First-principles data

formula	symmetry	functional	mean distance from Re to its 6 nearest neighbours [Å]
ordered ReS1.25Se0.75	No. 6	PBE+D3(BJ)	2.459